Relaxed structures from a DFT study of these cases:
- a Si vacancy with added H near the interface of nitrided SiO2 on 4H-SiC(11-20)
- a Si vacancy near the interface of nitrided SiO2 on 4H-SiC(11-20)

They can include metastable forms and reference structures, such as a clean host or a free molecule. Learned potentials proposed many of the starting structures, and made any amorphous part.

A periodic cell (C68H5N12O60Si106, charge +1, net moment 2 μB), relaxed in r2SCAN:
251
Lattice="10.6618 0 0 0 10.0772 0 0.2082 1.0451 27.3764" pbc="T T T"
Si 2.636 0.167 0.597
C 2.726 2.127 0.562
Si 0.951 2.876 0.635
Si 8.018 0.394 0.727
Si 9.953 5.382 0.68
Si 6.195 7.812 0.706
C 6.304 9.685 0.701
Si 6.271 2.848 0.78
Si 4.59 5.281 0.775
Si 0.937 7.838 0.766
N 7.857 2.145 0.908
N 0.878 4.639 0.851
N 6.215 4.6 0.895
N 4.623 7.033 0.907
N 10.012 7.132 0.896
N 1.007 9.601 0.85
C 0.044 2.123 2.134
C 8.937 4.662 2.123
C 7.206 7.166 2.146
C 3.62 9.654 2.128
Si 0.077 0.234 2.169
Si 5.377 0.259 2.199
C 5.35 2.141 2.245
Si 3.586 2.74 2.201
Si 8.915 2.772 2.173
C 3.585 4.636 2.219
Si 1.822 5.268 2.199
Si 7.167 5.279 2.193
C 1.876 7.149 2.216
Si 3.647 7.748 2.206
Si 8.981 7.794 2.175
C 8.964 9.695 2.158
Si 2.721 0.213 3.71
Si 8.071 0.242 3.732
C 2.697 2.113 3.73
Si 0.922 2.746 3.72
C 0.938 4.639 3.748
Si 9.825 5.277 3.721
C 9.833 7.178 3.746
Si 0.96 7.788 3.749
Si 6.301 7.793 3.726
C 0.941 9.681 3.741
C 6.288 9.685 3.73
C 8.067 2.145 3.751
Si 6.274 2.761 3.761
C 6.288 4.655 3.757
Si 4.498 5.269 3.759
C 4.52 7.17 3.767
Si 0.062 0.233 5.28
Si 5.395 0.234 5.271
C 0.054 2.127 5.278
C 5.384 2.128 5.292
Si 3.603 2.745 5.275
Si 8.942 2.754 5.286
C 3.609 4.635 5.293
C 8.943 4.644 5.273
Si 1.831 5.267 5.281
Si 7.168 5.276 5.284
C 1.846 7.164 5.286
C 7.18 7.17 5.27
Si 3.623 7.791 5.288
Si 8.954 7.793 5.277
C 3.615 9.68 5.269
C 8.947 9.681 5.279
C 2.721 2.128 6.829
C 8.05 2.128 6.83
Si 0.944 2.75 6.816
Si 6.273 2.751 6.823
C 0.949 4.638 6.825
C 6.279 4.64 6.826
Si 4.504 5.271 6.823
Si 9.837 5.271 6.81
C 4.511 7.169 6.832
C 9.846 7.165 6.815
Si 0.96 7.789 6.816
Si 6.286 7.794 6.8
C 0.949 9.678 6.83
C 6.276 9.681 6.817
Si 2.724 10.311 6.815
Si 8.055 10.311 6.814
Si 7.173 5.277 8.347
C 7.174 7.17 8.33
Si 8.955 7.785 8.339
C 5.385 2.123 8.368
C 10.715 2.124 8.362
Si 8.938 2.746 8.364
Si 3.61 2.755 8.367
C 3.619 4.644 8.37
C 8.945 4.635 8.356
Si 1.842 5.269 8.353
C 1.861 7.165 8.355
Si 3.634 7.796 8.367
C 3.607 9.686 8.373
C 8.94 9.675 8.36
Si 5.389 10.302 8.355
Si 10.714 10.308 8.365
C 2.713 2.146 9.928
C 8.039 2.114 9.91
Si 0.928 2.742 9.904
Si 6.269 2.761 9.891
C 0.953 4.63 9.898
C 6.283 4.65 9.896
Si 4.513 5.281 9.897
Si 9.839 5.257 9.885
C 4.541 7.178 9.932
C 9.865 7.154 9.867
Si 0.964 7.787 9.872
Si 6.327 7.766 9.892
C 0.934 9.677 9.924
C 6.276 9.656 9.908
Si 2.705 10.327 9.908
Si 8.044 10.299 9.895
N 7.327 7.057 11.185
C 10.692 2.1 11.447
C 5.383 2.168 11.441
C 8.935 4.605 11.437
Si 1.849 5.263 11.416
Si 7.194 5.313 11.39
C 1.849 7.171 11.413
Si 8.944 7.743 11.373
Si 3.618 7.836 11.43
C 8.894 9.632 11.445
Si 5.367 10.333 11.407
Si 8.905 2.708 11.462
Si 3.598 2.785 11.468
C 3.65 4.691 11.463
C 3.58 9.721 11.464
Si 10.684 10.277 11.472
Si 9.861 5.229 12.934
C 9.846 7.111 12.912
Si 0.951 7.778 12.94
C 7.984 2.066 13.048
Si 0.871 2.686 13.018
Si 6.264 2.818 12.986
C 0.947 4.599 12.961
C 6.336 4.768 13.014
Si 4.557 5.392 12.989
C 6.152 9.626 12.982
Si 7.997 10.193 13.02
Si 2.675 10.352 13.02
C 2.664 2.164 13.068
C 4.591 7.35 13.055
C 0.921 9.654 13.081
C 5.818 8.189 13.165
N 1.979 7.109 14.228
N 10.544 1.941 14.322
N 5.225 2.221 14.282
N 3.535 4.721 14.32
N 8.945 9.459 14.346
Si 1.877 5.364 14.368
Si 7.391 5.515 14.445
Si 8.886 7.655 14.429
Si 3.499 7.897 14.441
Si 5.306 10.528 14.402
Si 8.972 2.713 14.537
Si 3.649 2.943 14.471
C 9.056 4.61 14.549
C 3.604 9.733 14.569
Si 10.536 10.259 14.561
H 3.047 10.117 15.432
O 6.358 10.194 15.577
O 0.99 5.114 15.729
O 9.746 7.062 15.729
H 8.391 2.242 15.815
O 6.508 5.183 15.787
Si 10.043 5.447 15.918
O 3.16 2.623 16.011
H 3.915 6.192 15.955
O 4.072 7.18 15.97
O 0.403 9.87 16.081
O 4.227 4.773 17.095
Si 5.841 5.099 17.23
Si 6.383 10.035 17.151
Si 3.361 3.413 17.424
O 9.593 5.027 17.413
O 5.066 9.135 17.5
Si 4.643 7.608 17.568
O 7.713 9.298 17.612
Si 0.52 9.994 17.709
O 6.374 1.396 17.821
O 5.861 6.605 17.839
O 0.468 1.484 18.08
O 1.938 3.658 18.113
O 6.503 3.995 18.174
O 1.933 9.407 18.254
O 4.263 2.63 18.52
O 3.413 7.336 18.54
O 10.05 9.205 18.569
Si 5.867 2.606 18.728
Si 0.987 2.688 19.015
Si 9.903 5.03 19.003
Si 8.501 9.297 19.027
O 0.45 6.069 19.332
Si 2.707 8.545 19.388
O 10.357 3.546 19.461
O 7.882 8.034 19.816
O 8.626 5.506 19.887
O 8.245 10.621 19.927
O 3.937 9.355 20.047
O 6.344 2.403 20.234
O 1.853 2.149 20.26
O 1.763 7.948 20.546
Si 0.653 6.799 20.774
Si 8.428 6.864 20.781
Si 7.212 1.242 20.974
O 9.889 7.409 21.245
O 6.137 10.186 21.429
Si 4.559 9.799 21.482
Si 2.348 1.845 21.759
O 3.743 1.051 21.862
O 1.039 5.718 21.913
O 7.449 6.61 22.025
O 8.072 1.969 22.132
O 1.167 0.979 22.46
O 4.318 8.578 22.507
O 2.632 3.185 22.623
O 9.689 4.124 22.653
O 7.005 4.214 22.948
Si 8.336 3.285 23.058
Si 0.185 5.162 23.184
Si 6.834 5.791 23.301
O 5.299 6.307 23.551
Si 4.943 7.886 23.831
O 10.177 6.379 23.975
O 6.397 8.539 24.036
Si 1.016 10.844 24.062
Si 2.315 3.397 24.201
O 1.211 4.558 24.264
O 10.127 10.718 24.424
O 1.91 9.592 24.51
O 8.595 2.794 24.583
O 7.689 5.99 24.668
O 1.639 2.062 24.81
O 7.554 10.532 25.009
O 3.61 3.735 25.086
Si 9.095 6.669 25.121
O 4.007 8.232 25.115
O 8.882 8.268 25.051
Si 8.896 1.331 25.197
Si 7.425 8.942 25.191
Si 2.849 9.177 25.761
Si 4.049 3.987 26.619
O 9.535 6.122 26.579
O 6.889 8.399 26.609
O 3.393 10.492 26.608
O 9.175 1.302 26.782
O 5.601 3.467 26.829
H 0.412 3.608 26.779
O 4.116 5.616 26.842
O 1.888 8.369 26.785
H 5.973 11.08 27.188

A periodic cell (C68H5N12O60Si106, net moment 1 μB), relaxed in r2SCAN:
251
Lattice="10.6618 0 0 0 10.0772 0 0.2082 1.0451 27.3764" pbc="T T T"
Si 2.625 0.172 0.597
C 2.714 2.133 0.56
Si 0.939 2.884 0.634
Si 8.006 0.404 0.726
Si 9.94 5.389 0.679
Si 6.187 7.82 0.709
C 6.293 9.693 0.7
Si 6.259 2.857 0.781
N 0.866 4.646 0.85
Si 4.578 5.29 0.775
Si 0.925 7.844 0.77
N 0.995 9.608 0.848
N 7.844 2.154 0.908
N 6.202 4.609 0.895
N 4.613 7.042 0.903
N 9.999 7.14 0.897
C 0.031 2.131 2.13
C 8.924 4.671 2.122
C 3.608 9.662 2.126
Si 0.065 0.242 2.169
Si 5.365 0.267 2.198
C 5.337 2.15 2.243
Si 3.572 2.748 2.2
Si 8.902 2.781 2.175
C 3.572 4.645 2.217
Si 1.809 5.276 2.201
Si 7.154 5.288 2.196
C 1.863 7.157 2.218
C 7.194 7.175 2.15
Si 3.635 7.756 2.205
Si 8.969 7.802 2.179
C 8.952 9.704 2.156
Si 2.708 0.222 3.709
Si 8.058 0.252 3.735
C 2.683 2.122 3.724
C 8.053 2.154 3.75
Si 0.908 2.755 3.72
C 0.924 4.648 3.746
Si 9.811 5.286 3.726
C 9.819 7.188 3.749
Si 6.287 7.802 3.73
C 0.927 9.69 3.739
C 6.275 9.694 3.727
Si 6.261 2.771 3.762
C 6.274 4.664 3.757
Si 4.484 5.278 3.759
C 4.506 7.179 3.762
Si 0.946 7.797 3.752
Si 0.049 0.243 5.282
Si 5.383 0.243 5.27
C 0.039 2.137 5.274
C 5.371 2.138 5.287
Si 3.589 2.755 5.273
Si 8.928 2.765 5.289
C 3.593 4.644 5.287
C 8.928 4.654 5.273
Si 1.815 5.276 5.283
Si 7.153 5.286 5.29
C 1.829 7.174 5.285
C 7.164 7.181 5.272
Si 3.608 7.8 5.286
Si 8.938 7.803 5.286
C 3.602 9.689 5.262
C 8.934 9.692 5.28
C 2.706 2.137 6.818
C 8.038 2.14 6.83
Si 0.929 2.761 6.815
Si 6.26 2.765 6.823
C 0.931 4.649 6.821
C 6.265 4.654 6.826
Si 4.487 5.28 6.823
Si 9.818 5.283 6.819
C 4.492 7.177 6.821
C 9.823 7.178 6.823
Si 0.937 7.799 6.819
Si 6.267 7.803 6.808
C 0.934 9.689 6.827
C 6.265 9.69 6.81
Si 2.711 10.32 6.811
Si 8.043 10.323 6.821
C 1.829 7.176 8.348
C 7.155 7.18 8.341
Si 5.377 10.323 8.344
C 5.372 2.138 8.353
C 10.703 2.136 8.357
Si 3.596 2.764 8.361
Si 8.927 2.761 8.369
C 3.598 4.652 8.358
C 8.928 4.65 8.361
Si 1.821 5.281 8.356
Si 7.153 5.286 8.365
Si 3.604 7.801 8.356
Si 8.932 7.797 8.36
C 3.598 9.691 8.355
C 8.932 9.688 8.367
Si 10.707 10.321 8.37
C 2.703 2.138 9.907
C 8.037 2.134 9.916
Si 0.927 2.759 9.897
Si 6.256 2.769 9.889
C 0.931 4.646 9.893
C 6.267 4.647 9.896
Si 4.495 5.281 9.895
Si 9.815 5.277 9.904
C 4.497 7.18 9.891
C 9.833 7.174 9.888
Si 0.943 7.797 9.883
Si 6.263 7.808 9.89
C 0.935 9.687 9.92
C 6.265 9.693 9.88
Si 2.708 10.323 9.9
Si 8.043 10.318 9.905
C 7.262 7.109 11.273
C 10.707 2.129 11.442
C 5.368 2.17 11.419
Si 3.585 2.775 11.448
C 3.613 4.655 11.426
Si 1.834 5.274 11.42
C 1.834 7.183 11.399
Si 3.62 7.811 11.426
C 3.59 9.705 11.447
Si 5.364 10.342 11.388
Si 8.923 2.751 11.462
C 8.928 4.632 11.453
Si 7.144 5.273 11.454
Si 8.967 7.79 11.45
C 8.948 9.683 11.462
Si 10.722 10.315 11.475
C 6.261 9.931 12.932
C 2.672 2.149 13.04
C 8.027 2.133 13.047
Si 0.906 2.736 12.999
Si 6.242 2.787 12.991
C 0.943 4.634 12.97
C 6.272 4.673 13.023
Si 4.493 5.287 12.988
Si 9.846 5.271 12.967
C 4.369 7.132 12.984
C 9.903 7.17 12.959
Si 1.007 7.777 12.973
Si 2.716 10.344 13.008
Si 8.041 10.308 12.958
C 0.949 9.671 13.087
N 2.031 7.11 14.242
N 10.601 2.004 14.322
N 5.221 2.181 14.29
N 3.505 4.625 14.31
Si 1.908 5.366 14.407
N 8.992 9.581 14.422
Si 5.341 10.503 14.402
Si 9.015 2.774 14.539
Si 3.639 2.89 14.482
Si 7.245 5.422 14.496
N 7.381 7.087 14.451
Si 8.921 7.661 14.462
Si 3.62 7.841 14.497
C 3.659 9.706 14.501
C 9.028 4.645 14.56
Si 10.686 10.359 14.574
H 8.439 9.849 15.247
H 3.138 10.059 15.402
O 6.385 10.149 15.593
O 0.976 5.099 15.734
O 9.828 7.101 15.739
H 8.454 2.217 15.796
O 6.461 4.803 15.796
Si 10.039 5.472 15.919
O 4.169 7.317 15.925
O 3.122 2.524 16.004
O 0.442 9.912 16.099
O 4.158 4.675 17.136
Si 5.756 5.007 17.209
Si 6.402 10.012 17.181
Si 3.327 3.324 17.42
O 9.574 5.031 17.409
Si 4.67 7.559 17.434
O 5.175 9.085 17.633
O 7.824 9.374 17.561
O 5.876 6.529 17.735
Si 0.561 9.968 17.739
O 6.397 1.394 17.814
O 0.417 1.438 18.142
O 1.898 3.589 18.1
O 6.398 3.982 18.279
O 1.985 9.409 18.254
O 4.204 2.491 18.515
O 3.473 7.315 18.494
O 10.102 9.145 18.585
Si 5.809 2.557 18.741
Si 0.955 2.664 19.033
Si 9.887 5.013 18.991
Si 8.544 9.287 19.009
O 0.446 6.038 19.318
Si 2.773 8.494 19.346
O 10.327 3.53 19.468
O 7.892 8.02 19.767
O 8.624 5.49 19.899
O 8.264 10.586 19.945
O 3.955 9.325 20.065
O 1.829 2.147 20.285
O 6.284 2.314 20.25
O 1.797 7.908 20.499
Si 0.666 6.79 20.74
Si 8.434 6.865 20.754
Si 7.207 1.198 20.974
O 9.901 7.41 21.216
Si 4.568 9.776 21.486
O 6.157 10.132 21.473
Si 2.359 1.827 21.761
O 3.756 1.037 21.861
O 1.039 5.718 21.902
O 7.463 6.633 22.017
O 8.065 1.96 22.121
O 1.18 0.966 22.475
O 4.299 8.576 22.535
O 2.646 3.166 22.63
O 9.69 4.116 22.644
O 7.011 4.222 22.924
Si 8.333 3.279 23.034
Si 0.185 5.16 23.165
Si 6.843 5.799 23.278
O 5.305 6.303 23.547
Si 4.937 7.878 23.841
O 10.18 6.373 23.97
O 6.388 8.532 24.055
Si 1.02 10.841 24.072
Si 2.313 3.392 24.197
O 1.206 4.55 24.249
O 10.13 10.721 24.435
O 1.906 9.585 24.525
O 8.584 2.792 24.566
O 7.691 5.987 24.655
O 1.642 2.06 24.822
O 8.883 8.264 25.046
O 7.555 10.528 25.009
O 3.602 3.743 25.087
Si 9.095 6.665 25.111
O 4.004 8.217 25.134
Si 8.89 1.337 25.192
Si 7.426 8.939 25.196
Si 2.847 9.169 25.771
Si 4.038 3.995 26.619
O 9.529 6.126 26.576
O 6.9 8.403 26.62
O 3.388 10.49 26.613
O 9.162 1.319 26.779
O 5.59 3.476 26.829
H 0.402 3.618 26.776
O 4.105 5.623 26.841
O 1.881 8.367 26.795
H 5.962 11.085 27.185

A periodic cell (C68H5N12O60Si106, net moment 1 μB), relaxed in r2SCAN:
251
Lattice="10.6618 0 0 0 10.0772 0 0.2082 1.0451 27.3764" pbc="T T T"
Si 2.631 0.173 0.597
C 2.721 2.135 0.56
Si 0.945 2.886 0.635
Si 8.011 0.405 0.73
Si 9.947 5.391 0.685
Si 6.194 7.821 0.709
C 6.298 9.694 0.699
Si 6.266 2.859 0.784
Si 4.584 5.291 0.777
Si 0.93 7.846 0.77
N 1 9.61 0.847
N 7.851 2.155 0.907
N 0.873 4.649 0.851
N 6.209 4.612 0.896
N 4.619 7.044 0.901
N 10.004 7.142 0.897
C 0.037 2.134 2.13
C 8.929 4.674 2.124
C 7.199 7.178 2.15
C 3.613 9.665 2.125
Si 0.07 0.245 2.169
Si 5.371 0.27 2.198
C 5.343 2.153 2.244
Si 3.578 2.751 2.203
Si 8.908 2.783 2.176
C 3.578 4.648 2.217
Si 1.815 5.279 2.203
Si 7.16 5.291 2.198
C 1.869 7.16 2.218
Si 3.64 7.759 2.205
Si 8.974 7.805 2.181
C 8.957 9.707 2.158
Si 2.713 0.226 3.71
Si 8.063 0.256 3.736
C 2.688 2.126 3.725
C 8.058 2.159 3.75
Si 0.912 2.76 3.722
C 0.929 4.652 3.746
Si 9.815 5.29 3.728
C 9.823 7.192 3.749
Si 6.291 7.806 3.731
C 0.932 9.694 3.738
C 6.28 9.699 3.726
Si 6.266 2.775 3.763
C 6.279 4.669 3.758
Si 4.488 5.282 3.761
C 4.51 7.183 3.762
Si 0.95 7.801 3.753
Si 0.053 0.248 5.282
Si 5.387 0.249 5.271
C 0.043 2.142 5.274
C 5.375 2.144 5.287
Si 3.593 2.76 5.275
Si 8.932 2.77 5.291
C 3.597 4.649 5.288
C 8.932 4.66 5.274
Si 1.819 5.282 5.285
Si 7.157 5.292 5.291
C 1.833 7.179 5.285
C 7.168 7.186 5.272
Si 3.611 7.805 5.286
Si 8.942 7.809 5.286
C 3.607 9.695 5.262
C 8.938 9.698 5.279
C 2.709 2.143 6.82
C 8.041 2.147 6.83
Si 0.932 2.767 6.818
Si 6.264 2.772 6.824
C 0.933 4.655 6.822
C 6.267 4.661 6.826
Si 4.49 5.286 6.825
Si 9.821 5.29 6.82
C 4.495 7.183 6.82
C 9.826 7.185 6.822
Si 0.94 7.806 6.819
Si 6.27 7.81 6.808
C 0.939 9.695 6.825
C 6.269 9.698 6.809
Si 2.714 10.327 6.813
Si 8.048 10.33 6.822
C 1.83 7.183 8.347
C 7.158 7.189 8.34
Si 5.382 10.332 8.345
C 5.374 2.147 8.354
C 10.706 2.144 8.359
Si 3.599 2.77 8.364
Si 8.929 2.769 8.373
C 3.599 4.658 8.361
C 8.93 4.658 8.36
Si 1.821 5.288 8.357
Si 7.155 5.295 8.365
Si 3.604 7.809 8.353
Si 8.935 7.808 8.361
C 3.603 9.699 8.357
C 8.936 9.697 8.363
Si 10.711 10.328 8.371
C 2.705 2.145 9.912
C 8.039 2.145 9.917
Si 0.926 2.765 9.903
Si 6.261 2.778 9.89
C 0.93 4.654 9.892
C 6.267 4.659 9.897
Si 4.496 5.288 9.895
Si 9.812 5.287 9.905
C 4.499 7.188 9.886
C 9.831 7.183 9.889
Si 0.941 7.806 9.881
Si 6.266 7.823 9.887
C 0.942 9.695 9.919
C 6.27 9.705 9.877
Si 2.713 10.33 9.905
Si 8.053 10.327 9.91
C 7.261 7.128 11.273
C 10.709 2.138 11.444
C 5.372 2.182 11.42
C 3.608 4.658 11.43
Si 1.828 5.282 11.416
C 1.833 7.19 11.399
Si 3.617 7.823 11.408
Si 5.387 10.352 11.394
Si 3.589 2.776 11.452
Si 8.92 2.755 11.473
C 8.925 4.642 11.451
Si 7.146 5.288 11.452
Si 8.969 7.817 11.457
C 3.606 9.716 11.455
C 8.946 9.703 11.452
Si 10.721 10.32 11.477
C 6.291 9.955 12.933
Si 0.889 2.727 13.016
Si 6.256 2.797 12.988
C 0.933 4.635 12.962
C 6.272 4.69 13.024
Si 4.496 5.292 12.97
Si 9.835 5.298 12.964
C 4.38 7.127 12.96
C 9.889 7.183 12.965
Si 0.977 7.806 12.959
Si 2.718 10.349 13.016
Si 8.093 10.294 13.033
C 8.03 2.147 13.056
C 2.675 2.162 13.059
C 0.967 9.69 13.084
N 2.015 7.127 14.238
N 10.589 2.009 14.333
N 5.217 2.206 14.287
N 3.505 4.678 14.353
Si 1.863 5.376 14.382
Si 3.583 7.859 14.4
N 9.026 9.589 14.367
Si 5.371 10.527 14.396
Si 3.643 2.908 14.488
Si 7.267 5.462 14.478
N 7.376 7.123 14.464
Si 8.9 7.799 14.478
C 3.688 9.692 14.534
Si 9.009 2.788 14.551
C 9.027 4.673 14.554
Si 10.601 10.332 14.568
H 3.146 10.044 15.422
O 6.399 10.241 15.6
O 0.96 5.144 15.731
O 9.812 7.154 15.737
H 8.437 2.284 15.821
O 6.467 4.825 15.784
H 4.005 6.085 15.773
Si 10.013 5.534 15.901
O 4.143 7.072 15.893
O 3.146 2.545 16.022
O 0.481 9.905 16.083
O 4.211 4.678 17.146
Si 6.405 9.955 17.148
Si 5.839 4.936 17.228
Si 3.334 3.334 17.437
O 9.553 5.083 17.398
O 5.124 8.993 17.435
Si 4.697 7.468 17.487
O 7.769 9.277 17.605
Si 0.562 9.963 17.709
O 5.907 6.464 17.782
O 6.303 1.25 17.941
O 0.469 1.437 18.125
O 1.908 3.624 18.105
O 6.463 3.874 18.25
O 1.979 9.374 18.255
O 3.448 7.259 18.464
O 4.197 2.531 18.557
O 10.093 9.171 18.577
Si 5.8 2.499 18.786
Si 0.953 2.677 19.016
Si 9.88 5.028 18.972
Si 8.539 9.284 19.022
O 0.454 6.032 19.319
Si 2.771 8.462 19.334
O 10.307 3.532 19.419
O 7.909 8.033 19.828
O 8.629 5.5 19.901
O 8.265 10.6 19.941
O 4.017 9.236 20.017
O 1.806 2.186 20.291
O 6.282 2.326 20.301
O 1.825 7.876 20.507
Si 0.681 6.765 20.748
Si 8.455 6.861 20.784
Si 7.213 1.188 20.989
O 9.928 7.393 21.239
Si 4.579 9.736 21.454
O 6.161 10.112 21.462
Si 2.358 1.817 21.747
O 3.735 0.989 21.769
O 1.052 5.686 21.901
O 7.484 6.614 22.041
O 8.071 1.936 22.143
O 1.183 0.962 22.474
O 4.305 8.556 22.523
O 2.696 3.129 22.638
O 9.695 4.096 22.639
O 7.016 4.205 22.936
Si 8.339 3.264 23.046
Si 0.192 5.134 23.166
Si 6.85 5.781 23.296
O 5.313 6.293 23.552
Si 4.944 7.869 23.84
O 10.186 6.344 23.974
O 6.393 8.527 24.052
Si 1.031 10.831 24.072
Si 2.337 3.371 24.198
O 1.221 4.521 24.237
O 10.143 10.713 24.44
O 1.919 9.573 24.516
O 8.599 2.786 24.578
O 7.696 5.968 24.672
O 1.661 2.043 24.824
O 8.887 8.249 25.033
O 7.569 10.519 25.003
O 3.618 3.738 25.09
Si 9.103 6.65 25.115
O 4.01 8.213 25.13
Si 8.902 1.327 25.198
Si 7.435 8.93 25.193
Si 2.854 9.165 25.772
Si 4.047 3.995 26.624
O 9.539 6.123 26.58
O 6.91 8.402 26.619
O 3.393 10.487 26.611
O 9.17 1.311 26.783
O 5.599 3.477 26.83
H 0.411 3.62 26.776
O 4.112 5.624 26.842
O 1.884 8.367 26.792
H 5.968 11.088 27.184
